Relaxed structures from a DFT study of Mg on Si's site next to Ti on Si's site in Si3N4 (P63/m)

They can include metastable forms and reference structures, such as a clean host or a free molecule. Learned potentials proposed many of the starting structures, and made any amorphous part.

A periodic cell (MgN96Si70Ti, charge -2), relaxed in HSE06:
168
Lattice="0 -13.173 0 11.4082 -6.5865 0 -3.8027 6.5865 11.6245" pbc="T T T"
N 8.624 -15.345 0.723
Si 5.395 -14.689 0.726
Si 10.027 -14.326 0.729
N 5.214 -12.964 0.725
N 1.361 -11.201 0.658
N 8.977 -11.197 0.718
Si -0.219 -10.494 0.704
Si 7.389 -10.494 0.722
N 0 -8.777 0.732
N 4.822 -8.773 0.744
N 7.605 -8.782 0.742
Si 1.595 -8.107 0.731
Si 9.197 -8.109 0.717
N 1.409 -6.382 0.734
N 9.017 -6.383 0.72
Si 3.589 -3.908 0.747
N 1.02 -2.187 0.706
N 3.804 -2.194 0.7
Si 2.417 -1.159 0.675
Si 6.22 -7.745 0.763
N 5.17 -4.609 0.774
N 10.335 -17.549 2.142
N 2.381 -13.381 2.092
Si 2.195 -11.656 2.108
Si 7.817 -15.852 2.172
N 6.239 -15.139 2.172
N 9.987 -13.368 2.172
Si 5.181 -12.017 2.181
Si 9.825 -11.642 2.164
N 3.796 -10.981 2.171
N 6.586 -10.993 2.176
Si 4.01 -9.265 2.189
N 10.037 -8.56 2.165
N 2.432 -8.545 2.182
N 6.212 -6.787 2.205
Si 1.389 -5.433 2.189
Si 8.97 -5.432 2.168
Si 6.007 -5.066 2.21
N 0.008 -4.394 2.155
N 2.789 -4.414 2.198
N 7.594 -4.392 2.186
Si 0.219 -2.675 2.172
N 1.312 -11.083 3.432
N 8.642 -15.365 3.617
Si 5.404 -14.689 3.634
Si 10.012 -14.307 3.627
N 5.249 -12.963 3.624
N 8.994 -11.196 3.611
Si -0.252 -10.455 3.585
Si 7.411 -10.502 3.623
N 7.613 -8.787 3.618
N -0.021 -8.746 3.632
N 4.821 -8.719 3.628
Si 1.586 -8.114 3.633
Si 9.204 -8.109 3.623
Si 6.247 -7.742 3.641
N 1.417 -6.39 3.635
N 9.033 -6.378 3.624
N 1.022 -2.187 3.613
N 3.816 -2.194 3.585
Si 2.423 -1.147 3.565
N 5.185 -4.62 3.663
Si 3.598 -3.903 3.655
N 2.43 -0.099 4.854
N 0 -4.412 5.038
Si 5.227 -12.021 5.087
Ti 2.171 -11.544 5.062
N 6.654 -11.022 5.079
N 3.951 -10.903 5.093
Si 4.053 -9.217 5.097
N 2.418 -8.592 5.09
N -1.446 -6.784 5.077
N 6.254 -6.804 5.089
Si 1.388 -5.427 5.086
Si 9.017 -5.435 5.088
Si -1.584 -5.057 5.07
Si 6.037 -5.086 5.101
N 2.799 -4.436 5.09
N 7.629 -4.399 5.085
Si 0.217 -2.679 5.101
Si 7.832 -2.682 5.075
N -1.39 -1.983 5.064
N 6.286 -1.94 5.064
N -0.983 2.177 5.086
N 8.639 -15.372 6.532
N 5.227 -12.972 6.536
N 9.003 -11.19 6.529
Si 7.416 -10.499 6.535
N -0.016 -8.759 6.536
N 7.624 -8.784 6.544
Si 1.583 -8.108 6.545
Si 9.226 -8.117 6.541
Si -1.396 -7.732 6.525
N 1.406 -6.383 6.536
N 9.045 -6.383 6.546
N 5.186 -4.733 6.545
Si 3.634 -3.921 6.541
N 3.968 -2.312 6.529
N 0.913 -2.246 6.538
Si 5.421 -1.544 6.536
Si -0.23 -10.476 6.592
N 4.826 -8.688 6.553
Si 6.261 -7.73 6.554
Mg 2.47 -1.071 6.557
N 1.322 -11.138 6.732
Si 5.156 -12.013 7.983
N 6.582 -10.992 7.974
N 3.815 -10.923 8.012
Si 4.021 -9.226 7.995
N 2.433 -8.527 7.997
N -1.436 -6.791 7.972
N 6.248 -6.802 8.018
Si 1.39 -5.429 7.993
Si -1.581 -5.063 7.978
Si 6.018 -5.086 7.998
N 0.001 -4.414 8.029
N 2.801 -4.435 7.994
N 7.602 -4.399 7.993
Si 0.216 -2.679 7.977
Si 7.828 -2.685 7.991
N -1.393 -1.988 8.016
N 6.282 -1.94 8.005
Si -2.427 1.15 8.006
N -1.064 2.208 8.037
Si 2.21 1.561 8.114
N 2.457 -0.067 8.222
Si 7.386 -10.504 9.428
N -0.007 -8.762 9.435
Si 1.59 -8.103 9.449
Si -1.389 -7.737 9.418
N -2.437 -4.618 9.417
N 5.174 -4.621 9.443
Si 3.588 -3.894 9.435
Si 5.395 -1.512 9.432
N 5.24 0.216 9.444
N -2.771 4.395 9.444
N 7.605 -8.791 9.467
N 4.821 -8.737 9.456
Si 6.238 -7.745 9.462
N 1.409 -6.382 9.45
N 1.024 -2.182 9.459
N 3.806 -2.186 9.478
Si -2.211 -1.528 9.455
Si 2.419 -1.117 9.486
N -2.394 0.2 9.46
Si -0.224 2.698 9.48
N 1.369 2.064 9.554
Si 5.179 -12.018 10.89
N 3.799 -10.977 10.918
N 6.573 -10.986 10.881
Si 4.011 -9.261 10.897
N 2.434 -8.543 10.901
N -1.416 -6.789 10.857
N 6.203 -6.787 10.907
Si 1.38 -5.429 10.895
Si -1.594 -5.064 10.857
Si 6.008 -5.063 10.892
N -0.003 -4.392 10.902
N 2.784 -4.411 10.896
N 7.599 -4.395 10.89
Si 0.22 -2.674 10.898
Si 7.813 -2.679 10.887
N -1.372 -1.971 10.909
N 6.233 -1.969 10.892
Si -2.427 1.155 10.908
Si 2.202 1.518 10.95
N -1.034 2.183 10.926
N 2.376 -0.202 10.978

A periodic cell (MgN96Si70Ti, charge -2), relaxed in HSE06:
168
Lattice="0 -13.173 0 11.4082 -6.5865 0 -3.8027 6.5865 11.6245" pbc="T T T"
N 1.319 -11.138 0.534
Si 11.176 -17.061 0.671
N 8.638 -15.37 0.719
Si 5.42 -14.716 0.722
Si 10.011 -14.317 0.714
Mg 2.468 -14.242 0.704
N 5.225 -12.97 0.722
N 9.002 -11.189 0.707
Si 7.415 -10.498 0.715
N -0.018 -8.757 0.718
N 7.623 -8.783 0.729
N 4.825 -8.687 0.725
Si 1.581 -8.106 0.724
Si 9.225 -8.115 0.724
Si 6.26 -7.73 0.736
N 1.404 -6.381 0.733
N 9.044 -6.381 0.719
N 5.185 -4.731 0.745
Si 3.632 -3.919 0.737
N 3.967 -2.31 0.732
N 0.911 -2.244 0.726
N 10.424 -17.582 2.177
Si 7.83 -15.854 2.178
N 6.283 -15.113 2.193
N 9.96 -13.37 2.161
Si 5.225 -12.019 2.171
Si 9.823 -11.643 2.167
Ti 2.169 -11.541 2.204
N 6.651 -11.019 2.17
N 3.95 -10.9 2.183
Si 4.052 -9.214 2.18
N 2.417 -8.591 2.179
N 10.017 -8.568 2.201
N 6.253 -6.802 2.203
Si 1.387 -5.426 2.184
Si 9.016 -5.434 2.177
Si 6.035 -5.085 2.188
N -0.001 -4.411 2.217
N 2.798 -4.433 2.188
N 7.627 -4.399 2.181
Si 0.216 -2.678 2.163
N 2.428 -13.27 2.407
N 8.64 -15.368 3.633
Si 5.402 -14.689 3.624
Si 10.009 -14.309 3.609
N 5.248 -12.962 3.633
N 8.992 -11.192 3.622
Si 7.411 -10.498 3.624
N -0.022 -8.747 3.619
N 4.82 -8.712 3.65
Si 1.584 -8.114 3.637
Si 9.204 -8.106 3.642
N 1.418 -6.389 3.635
N 9.029 -6.376 3.641
N 5.182 -4.622 3.629
Si 3.595 -3.902 3.625
Si -0.253 -10.455 3.679
N 7.613 -8.783 3.658
Si 6.246 -7.737 3.653
N 1.02 -2.186 3.651
N 3.814 -2.192 3.677
Si 2.42 -1.145 3.696
N 1.314 -11.081 3.836
Si 5.18 -12.014 5.075
N 3.797 -10.975 5.106
N 6.58 -10.985 5.069
Si 4.009 -9.257 5.086
N 2.431 -8.543 5.09
N -1.424 -6.784 5.054
N 6.209 -6.784 5.099
Si 1.388 -5.434 5.083
Si 8.968 -5.429 5.097
Si -1.584 -5.059 5.064
Si 6.003 -5.062 5.085
N 0.007 -4.395 5.097
N 2.79 -4.414 5.084
N 7.589 -4.393 5.08
Si 0.218 -2.676 5.093
Si 7.814 -2.681 5.08
N -1.37 -1.967 5.099
N 6.235 -1.97 5.084
N -1.073 2.207 5.122
Si 2.194 -11.653 5.161
N 2.382 -0.205 5.169
N 8.621 -15.356 6.524
N 5.216 -12.966 6.53
N 8.976 -11.186 6.495
Si 7.391 -10.491 6.518
N -0.003 -8.78 6.513
N 4.821 -8.757 6.537
N 7.605 -8.775 6.544
Si 1.588 -8.105 6.54
Si 9.199 -8.103 6.545
Si -1.39 -7.744 6.496
Si 6.224 -7.737 6.544
N 1.411 -6.38 6.537
N 9.008 -6.379 6.547
N 5.168 -4.614 6.535
Si 3.585 -3.906 6.538
Si 5.395 -1.52 6.531
N 1.361 -11.202 6.612
Si -0.221 -10.494 6.563
N 1.02 -2.186 6.559
N 3.802 -2.194 6.559
Si 2.418 -1.157 6.584
N -1.428 -6.788 7.907
Si -1.603 -5.068 7.944
Si 5.178 -12.017 7.981
N 3.797 -10.978 8.001
N 6.569 -10.984 7.961
Si 4.01 -9.261 7.988
N 2.43 -8.551 7.988
N 6.185 -6.782 7.988
Si 1.376 -5.432 7.991
Si 6.011 -5.057 7.985
N -0.006 -4.394 7.984
N 2.776 -4.407 7.987
N 7.6 -4.388 7.972
Si 0.207 -2.679 8.004
Si 7.823 -2.669 7.992
N -1.37 -1.955 7.995
N 6.23 -1.972 7.98
N 2.402 -0.203 8.027
Si -2.426 1.162 8.001
Si 2.204 1.52 8.039
N -1.027 2.181 8.013
N -2.438 -4.52 9.338
Si 7.379 -10.471 9.408
N 0.003 -8.771 9.408
N 4.833 -8.772 9.429
N 7.595 -8.757 9.439
Si 1.592 -8.097 9.45
Si -1.384 -7.702 9.4
Si 6.215 -7.73 9.44
N 1.436 -6.37 9.437
N 5.169 -4.618 9.433
Si 3.583 -3.919 9.444
N 1.017 -2.155 9.448
N 3.801 -2.207 9.436
Si -2.215 -1.513 9.445
Si 5.392 -1.528 9.435
N -2.399 0.207 9.444
N 5.212 0.201 9.429
N -2.781 4.408 9.431
Si 2.434 -1.162 9.46
N 1.37 1.969 9.481
Si -0.216 2.694 9.47
N -1.346 -6.652 10.663
N 6.539 -10.96 10.85
Si -1.595 -5.025 10.777
Si 5.177 -12.022 10.883
N 3.798 -10.984 10.898
Si 4.025 -9.269 10.885
N 2.479 -8.524 10.876
N 6.166 -6.787 10.888
Si 1.351 -5.427 10.899
Si 6.022 -5.059 10.88
N 2.78 -4.408 10.899
N 7.604 -4.41 10.85
N 0.01 -4.337 10.886
Si 7.82 -2.675 10.912
Si 0.216 -2.64 10.907
N 6.211 -1.987 10.874
N -1.372 -1.94 10.897
N 2.445 -0.214 10.9
Si -2.416 1.161 10.901
Si 2.214 1.501 10.918
N -1.006 2.153 10.91
